Computed values

stepped H-covered Si(001)-(2×1) with SB steps of the rebonded type, reaction SnH4(g) + H* → SnH3* + H2(g) (exchange with a surface group; the two bonds swap partners) at a surface Si atom that is rebonded to a step, 4.73 nm² cell by RPBE//r2SCAN+rVV10 (remark: not checked against measurements; a lower path may exist) => energy barrier measured from the adsorbed state 2.10 eV, TS energy vs. separated reactants 2.25 eV, Ea,rev (from adsorbed products) 2.49 eV, overall kinetic barrier for reaction and desorption (largest cumulative climb between any state and a later one) 2.25 eV
α-cristobalite SiO2(101) surface with a single-silanol density of 4.9 nm⁻², reaction O-HfCl3* + N2H4 → O-HfCl2(NHNH2)* + HCl (co-reactant's ligand exchange; following O-H* + HfCl4 → O-HfCl3* + HCl; the grafted Hf is bonded to one O and one OH of the surface), 1.63 nm² cell by r2SCAN+rVV10 (remark: this method missed its lab check on barriers; the saddle may be that of another motion) => energy barrier measured from the adsorbed state 1.67 eV, TS energy vs. separated reactants 0.21 eV, Ea,rev (from adsorbed products) 0.01 eV, overall kinetic barrier for reaction and desorption (largest cumulative climb between any state and a later one) 2.00 eV